At the the study of a defect (r²SCAN, against HSE06's band edges, with one trapped carrier's self-interaction removed) level, the point defect Zn$_{\mathrm{i}}$ in Lu$_3$Ga$_5$O$_{12}$ garnet shows a defect formation energy at mid-gap under the most favorable growth conditions of 2.45 eV and an interstitial E$_f$ at E$_F$ = E$_g$/2 (elemental chemical potential) of 2.45 eV.
According to r2SCAN, Ba3W2O9 in R-3c has a B$_0$ of 77 GPa.
According to r2SCAN, the (01-12) surface of Mg2RuZn3 in R-3m has a WF of 3.23 eV.
At the RPA, on RPBE's structures level, a Mo$_3$Si$_4$(001) slab in I4/mmm, no. 139 (sites: 1) shows a sulfur adsorption energy in the random phase approximation of -1.57 eV.
At the r2SCAN level, TiTc$_2$ in I4/mmm, no. 139 shows a volume per atom of 14.6 Å3/atom.
At the HSE06 level, Na$_2$HgSiTe$_4$ in I-42m, no. 121 shows a theoretical E$_g$ (direct) of 0.87 eV.
At the r2SCAN level, a Ti$_2$NbC$_2$(0001) slab in R-3m, no. 166 shows an E$_{surf}$ of 1.71 J/m².
According to r2SCAN, Zr5In2C3 in R-3m has a mass density of 6.91 g/cm3, a cohesive energy of 6.49 eV per atom and a Fermi-level density of states of 0.244 per eV per atom.
According to r²SCAN+DMFT at 300 K with a fixed double counting, paramagnetic, Co3Rh in P-6m2 (double counting: fixed, kelvin: 300) has a PM-state E$_{gap}$ (DMFT) of 0.0 eV, a DMFT long-time local moment along one axis in the paramagnetic state, maximum over sites of 0.51 μ_B and a largest equal-time local moment ⟨m_z²⟩^(1/2) from dynamical mean-field theory (DMFT) of 1.59 μ_B.
At the r²SCAN+rVV10 level, RbWOBr4 in C2/m shows a mass density of 5.26 g/cm3, a decomposition energy (negative if stable) of 12 meV per atom and a cohesive energy of 3.93 eV per atom.
At the r2SCAN level, Nd$_2$InTe in Cmcm, no. 63 shows a lowest energy change on exchanging the positions of two dissimilar atoms of 0.78 eV.
According to r2SCAN, a TmAuAl$_2$(112) slab in Cmcm, no. 63 has an E$_{surf}$ of 1.32 J/m².
At the r2SCAN level, a CeRh$_2$As$_2$(101) slab in P4/nmm, no. 129 shows a WF of 3.21 eV.
According to r2SCAN, a ZrNi$_4$Sn(110) slab in F-43m, no. 216 has a WF of 4.28 eV.
According to r2SCAN, BaCa$_2$O$_3$ in P-3m1, no. 164 has a theoretical energy band gap of 2.89 eV.
At the r²SCAN+U ΔSCF, scaled to measurement level, Ca$_6$HfO$_8$ in Fm-3m, no. 225 shows an estimated position of the lowest-energy 4f–5d absorption of trivalent cerium of 2.59 eV.
According to r2SCAN, a ZrS(001) slab in P4/nmm, no. 129 has a r2SCAN-calculated hydrogen adsorption energy ΔE_H of 0.07 eV, a r²SCAN adsorption energy of OH of -0.889 eV and a r2SCAN adsorption energy of H relative to that of OH of 0.95 eV.
At the r2SCAN level, Er$_3$Cu$_3$Sb$_4$ in I-43d, no. 220 (remark: another defect is cheaper) shows a lowest energy change on exchanging the positions of two dissimilar atoms of 4.91 eV.
At the the study of doping limits (r²SCAN, against HSE06's band edges) level, CuIn$_2$Se$_3$Br in Cm, no. 8 shows a CBM energy minus n-type Fermi-level pinning energy of 0.17 eV and a lowest Fermi level attainable by p-type doping, referenced to the VBM of -0.07 eV.
At the r2SCAN level, IrCuGa$_2$ in Cmme, no. 67 shows a net magnetization of 0.00 Bohr magnetons per atom.
According to r²SCAN+rVV10, CdAs$_4$ in P2$_1$/c, no. 14 has a modulus of rigidity of 22 GPa and a Young's modulus E of 58 GPa.
At the a learned potential level, MnRuAs in P-62m, no. 189 (pair: Mn Ru) shows a minimum MLIP antisite pair formation energy (cells relaxed with the MLIP, not with DFT) of 0.87 eV and a ΔE of the lowest-energy other atomic arrangement vs. the reference crystal by machine-learning force field (minimal cells, or any cell if clearly more stable than the reference, MLFF-relaxed and not DFT-relaxed) of 91 meV per atom.
According to r²SCAN+rVV10, K$_2$C$_2$ in I4$_1$/acd, no. 142 has a B$_0$ of 22 GPa.
At the HSE06 level, BiGa$_7$Si$_8$O$_{28}$ in P1, no. 1 shows a theoretical energy band gap of 4.92 eV.